Calculated properties

* Na2Sn(OH)6 (sodium stannate trihydrate) [R-3, #148], (0001) surface plane, outermost layer 3 H, subsurface 3 O: r2SCAN+rVV10 outward relaxation of surface H atoms relative to the slab center -0.23 Å
* (11-1)-oriented KMnF4·H2O surface [C2/c, #15], outermost layer H, subsurface K: r2SCAN+U outward relaxation of surface H atoms relative to the slab center -0.75 Å
* (10-14)-oriented Rb1 Se2 Tb1 surface [R-3m, #166], outermost layer Se, subsurface RbTb: r2SCAN+rVV10 outward relaxation of surface Se atoms relative to the slab center 0.00 Å
* (110)-oriented Ag2 Zr1 surface [I4/mmm, #139], outermost layer Ag2 Zr1, subsurface Ag2 Zr1: DFT-r2SCAN outward relaxation of surface Ag atoms relative to the slab center 0.07 Å, outward relaxation of surface Zr atoms relative to the slab center -0.11 Å
* ZrCl4 (zirconium tetrachloride) [P2/c, #13], (100) surface plane, outermost layer Cl, subsurface Cl and Zr: r2SCAN+rVV10 outward relaxation of surface Cl atoms relative to the slab center 0.03 Å
* BaSb2F12 [P-1], (1-11) surface, ending in F over F and F: r2SCAN+rVV10 outward relaxation of surface F atoms relative to the slab center 0.13 Å
* Rh3PdIn4 [R-3m], (0001) surface, ending in half a plane of Pd over In: DFT-r2SCAN outward relaxation of surface Pd atoms relative to the slab center -0.35 Å
* (010)-oriented Ta3 W1 surface [Cmcm, #63], outermost layer Ta3 W1, subsurface Ta3 W1: DFT-r2SCAN outward relaxation of surface Ta atoms relative to the slab center -0.06 Å, outward relaxation of surface W atoms relative to the slab center -0.15 Å
* (001)-oriented C6H8CdN10O4 surface [C2/c, #15], outermost layer H, subsurface H, C, half a plane of N, O, CNH, C, 2 N and H: r2SCAN+rVV10 outward relaxation of surface H atoms relative to the slab center 0.11 Å
* (10-14)-oriented Ag4 Ca1 Sb2 surface [R-3m, #166], outermost layer Ag, subsurface Ag and Sb: DFT-r2SCAN outward relaxation of surface Ag atoms relative to the slab center -0.42 Å
* (100)-oriented Al2 Hf1 O5 surface [Cmcm, #63], outermost layer Al2 Hf1 O5, subsurface Al2 Hf1 O5: DFT-r2SCAN outward relaxation of surface Al atoms relative to the slab center -0.15 Å, outward relaxation of surface Hf atoms relative to the slab center 0.05 Å
* (10-11)-oriented Sb3 Se4 surface [R-3m, #166], outermost layer Sb, subsurface Se, Se, Sb and Se: r2SCAN+rVV10 outward relaxation of surface Sb atoms relative to the slab center -0.25 Å
* (102)-oriented Ba1 Ca1 O2 surface [Pnma, #62], outermost layer Ba, subsurface O, Ba and O: DFT-r2SCAN outward relaxation of surface Ba atoms relative to the slab center -0.12 Å
* Ti2MoC2 [C2/m], (101) surface, ending in Ti2MoC2 over Ti2MoC2: DFT-r2SCAN outward relaxation of surface Mo atoms relative to the slab center -0.16 Å, outward relaxation of surface C atoms relative to the slab center 0.12 Å
* SnSb2Te4 [R-3m], (10-14) surface, ending in Te over Sb: r2SCAN+rVV10 outward relaxation of surface Te atoms relative to the slab center -0.09 Å
* (001)-oriented Co2 In1 Y1 surface [Pmma, #51], outermost layer In, subsurface Y: DFT-r2SCAN outward relaxation of surface In atoms relative to the slab center -0.06 Å